{"formula": "Cu3AsS4", "sg": "Pmn21", "case": "I substituting for S (site 2 of 3), 1 in 16", "xc": "r2SCAN+rVV10", "substitution energy [eV]": 1.12}
{"formula": "K2Te3", "sg": "Pnma", "case": "Bi_Te defect (6-fold site), 1 in 24", "xc": "DFT-LDA", "remark": "doubtful: it includes the strain energy of another functional's geometry", "substitution energy [eV]": 0.38}
{"formula": "Au8Cu4Bi", "sg": "C2/m", "case": "Ag_Au defect (14-fold site), 1 in 16", "xc": "DFT-LDA", "remark": "doubtful: it includes the strain energy of another functional's geometry", "substitution energy [eV]": 0.07}
{"formula": "zircon-type ScVO4", "sg": "I41/amd", "case": "S_O defect, 1 in 24", "xc": "HSE06 hybrid DFT", "substitution energy [eV]": 4.07}
{"formula": "NiCu2Zn3", "sg": "P-3m1", "case": "Pt_Cu defect (site 3 of 3), 1 in 12", "xc": "HSE06 hybrid DFT", "remark": "doubtful", "substitution energy [eV]": -1.10}
{"formula": "cubic TiAl3", "case": "Ag_Ti defect, 1 in 8", "xc": "DFT (PBEsol)", "substitution energy [eV]": 1.89}
{"formula": "Zr2TiVN4", "sg": "R3m", "case": "Cr substituting for V, 1 in 4", "xc": "r2SCAN meta-GGA", "remark": "doubtful: the cells may be in different spin or electronic states, so their differences needn't come from the stated change", "substitution energy [eV]": 0.00}
{"formula": "Cs4Au3Ag", "sg": "Pmm2", "case": "Cu_Ag defect, 1 in 4", "xc": "r2SCAN meta-GGA", "substitution energy [eV]": 0.60}
{"formula": "WPt2", "sg": "Immm", "case": "Zr substituting for W, 1 in 9", "xc": "DFT (PBEsol)", "substitution energy [eV]": -1.91}
{"formula": "Nb3Au2", "sg": "I4/mmm", "case": "Mo_Au defect, 1 in 10", "xc": "WC", "remark": "doubtful: it includes the strain energy of another functional's geometry", "substitution energy [eV]": 1.41}
{"formula": "GaAl3PAs3", "sg": "Amm2", "case": "Sn_As defect (next to 4 Al), 1 in 18", "xc": "r2SCAN meta-GGA", "substitution energy [eV]": 2.99}
{"formula": "V3W3Mo", "sg": "P-1", "case": "Ti_Mo defect, 1 in 4", "xc": "DFT (PBEsol)", "substitution energy [eV]": 0.37}